First-principles data

wurtzite GaN with Zr on 6.25% of the cation sites and compensating vacancies on 2.08% of the cation sites, stress-free, one quasi-random Ga44Zr3N48 cell | DFT-LDA (remark: not checked against measurements) | square of the thickness-mode electromechanical coupling factor kt: 2.5 %
zinc- and zirconium-codoped wurtzite GaN, with 8.33% and 8.33% of cation sites occupied, respectively, stress-free, one quasi-random Ga40Zn4Zr4N48 cell | DFT-LDA (remark: not checked against measurements) | square of the thickness-mode electromechanical coupling factor kt: 3.9 %
wurtzite-structure Al₀.₈₃Sc₀.₁₇N with 6.25% anion-site occupancy by oxygen and 2.08% charge-compensating metal-site vacancies, stress-free, one quasi-random Al39Sc8N45O3 cell | HSE (remark: the same calculation in r2SCAN+rVV10 missed its lab check) | square of the thickness-mode electromechanical coupling factor kt: 15.5 %
beryllium- and tin-codoped wurtzite GaN, with 4.17% and 4.17% of cation sites occupied, respectively, stress-free, one quasi-random Ga44Be2Sn2N48 cell | DFT-LDA (remark: not checked against measurements) | square of the thickness-mode electromechanical coupling factor kt: 1.7 %
magnesium- and germanium-codoped wurtzite GaN, with 12.5% and 12.5% of cation sites occupied, respectively, stress-free, one quasi-random Ga36Mg6Ge6N48 cell | GGA-PBEsol (remark: not checked against measurements) | square of the thickness-mode electromechanical coupling factor kt: 2.0 %
w-AlN:La with La at 8.33% of cation sites, filling adjacent (0001) cation layers successively, stress-free, Al44La4N48 cell | DFT-LDA (remark: the same calculation in r2SCAN+rVV10 missed its lab check) | square of the thickness-mode electromechanical coupling factor kt: 8.9 %
zinc- and titanium-codoped wurtzite AlN, with 16.7% and 16.7% of cation sites occupied, respectively, (0001) film at -2% biaxial strain, one quasi-random Al32Zn8Ti8N48 cell | DFT-LDA (remark: the same calculation in r2SCAN+rVV10 missed its lab check) | square of the thickness-mode electromechanical coupling factor kt: 4.0 %
wurtzite AlN with Ca on 12.5% of the cation sites and Zr on 12.5% of the cation sites, stress-free, one quasi-random Al36Ca6Zr6N48 cell | r²SCAN+rVV10 (remark: this method missed its lab check) | square of the thickness-mode electromechanical coupling factor kt: 13.3 %
zinc- and zirconium-codoped wurtzite AlN, with 8.33% and 8.33% of cation sites occupied, respectively, (0001) film at +1% biaxial strain, one quasi-random Al40Zn4Zr4N48 cell | r²SCAN (remark: the same calculation in r2SCAN+rVV10 missed its lab check) | square of the thickness-mode electromechanical coupling factor kt: 10.4 %
In-doped wurtzite Al₀.₈₃Sc₀.₁₇N with In on 4.17% of cation sites, stress-free, one quasi-random Al38Sc8In2N48 cell | DFT-LDA (remark: the same calculation in r2SCAN+rVV10 missed its lab check) | square of the thickness-mode electromechanical coupling factor kt: 12.7 %
In-doped wurtzite Ga₀.₇₅Sc₀.₂₅N with In on 12.5% of cation sites, stress-free, one quasi-random Ga30Sc12In6N48 cell | r²SCAN+rVV10 (remark: not checked against measurements) | square of the thickness-mode electromechanical coupling factor kt: 7.6 %
indium-doped wurtzite AlN (16.7% of cation sites) with dopants only in alternate basal planes, stress-free, Al40In8N48 cell | r²SCAN+rVV10 (remark: this method missed its lab check) | square of the thickness-mode electromechanical coupling factor kt: 5.3 %